{"compound": "HfS2/HfSe2 vdW heterojunction", "method": "r²SCAN+rVV10", "binding energy [meV/Å²]": 13.76, "spacing [Å]": 3.365, "interface dipole [eV]": 0.007}
{"compound": "amorphous Ti0.9Y0.1O1.95 on 4H-SiC", "method": "r²SCAN with hybrid band edges", "remark": "a learned potential made the glass", "hole barrier [eV]": 1.986}
{"compound": "GaSb/a-Ti0.6Hf0.4O2 interface", "method": "DFT-r2SCAN", "remark": "a learned potential made the glass; this method failed its lab check", "insulator density [g/cm³]": 5.607, "insulator's optical permittivity": 4.509}
{"compound": "P-3m1 SnSe2(0001)/Pnnm OsP2(010) interface", "method": "r²SCAN+rVV10", "work of separation [J/m²]": 0.61, "shortest distance across [Å]": 2.22, "interface dipole [eV]": 0.38}